formula, space group, case, method, MLIP energy barrier for silver migration via the vacancy mechanism [eV]
silver indium selenide (AgInSe2), R-3m, "ion: Ag, by: vacancy", the learned potential PET-MAD (on structures that it relaxed and DFT didn't), 0.36